When SnAl3PdMg3Ge (space group P-6, no. 174) is calculated with r²SCAN, the density ρ is 4.455 g cm⁻³, the ⟨dNN⟩ is 2.666 Å, the unit cell dimension a is 6.929 Å, the lattice parameter c is 4.049 Å, the Ge–neighbour distance averaged over the 9 closest atoms is 2.796 Å and the Sn–neighbour distance averaged over the 9 closest atoms is 2.936 Å.